First-principles data

r²SCAN predicts that the (1 2̄ 0) face of Y₄Zr₃O₁₂ in P1̄ has a surface energy of 1.10 J/m2. r²SCAN predicts that the (0 0 1) face of Rb₄La₄Ta₇ReO₂₈ in Cm has a surface energy of 0.26 J/m2. r²SCAN predicts that the (1 1 8) face of La₂AcNi₆B₆C₃ in I4/mmm (non-spin-polarized) has a surface energy of 1.39 J/m2. r²SCAN predicts that the (3 3 1) face of Zr₂CoRu in Fm3̄m has a surface energy of 2.18 J/m2. r2SCAN+rVV10 gives the (0 0 1) face of PtSn₃O₈ in Pmn2₁ (remark: may be polar) a surface energy of 1.83 J/m2. r²SCAN predicts that the (1 3 1) face of La₂Ir₂O₇ in Cmc2₁ (remark: perhaps lowered by a distortion) has a surface energy of 0.89 J/m2. rev-vdW-DF2 predicts that the (0 0 1) face of Nb₃MoTe₂ in P4mm has a surface energy of 0.26 J/m2. r²SCAN gives the (10-11) surface of Al4Cr10O21 in R3 (remark: may be polar) a surface energy of 2.22 J/m2. r²SCAN gives the (111) surface of PbIn16Se7S16 in Cm (remark: perhaps lowered by a distortion) a surface energy of 0.34 J/m2. r2SCAN+rVV10 predicts that the (0 0 1) face of ordered InTe₀.₇₅Se₀.₂₅ in P2/c has a surface energy of 0.37 J/m2. r2SCAN+rVV10 gives the (0 0 1) face of ordered CdTe₀.₂₅Se₀.₇₅ in Pmm2 a surface energy of 0.54 J/m2. r²SCAN gives the (0 0 1) face of Ta₂FeOsAl₂ in P2₁/m a surface energy of 2.76 J/m2. r²SCAN gives the (1 5 1) face of Mn₂Co₃Ni in Cmmm a surface energy of 2.37 J/m2. r²SCAN gives the (0 0 1) face of LuHf₂Pt₃Sn₂Bi in P4̄m2 a surface energy of 1.16 J/m2. r²SCAN gives the (02-21) surface of Y6Pt7Cu in R-3 a surface energy of 1.28 J/m2. r²SCAN gives the (102) surface of Hg5Ga2Se8 in P-4 a surface energy of 0.28 J/m2. r²SCAN predicts that the (0 0 1) face of MgV₁₀Cu₇ in C2/m has a surface energy of 1.41 J/m2. r²SCAN gives the (1 0 1̄) face of La₂AgSbO₆ in P2₁/c a surface energy of 1.00 J/m2. r²SCAN gives the (102) surface of Cu7S4 in P1 a surface energy of 0.25 J/m2. PBEsol gives the (0001) face of VNi₂Be in P6₃/mmc (non-spin-polarized) a surface energy of 2.65 J/m2. r2SCAN+rVV10 predicts that the (11-20) surface of BaSrTeSe in R3m has a surface energy of 0.75 J/m2. r²SCAN gives the (100) surface of Cu5MnSe4 in Imma a surface energy of 0.43 J/m2. r²SCAN gives the (1 0 0) face of Sc₂V₃C₄ in I4/m a surface energy of 2.20 J/m2. r2SCAN+rVV10 predicts that the (1 1 0) face of CdBe₄Te₅ in Imm2 (remark: may be polar) has a surface energy of 0.57 J/m2.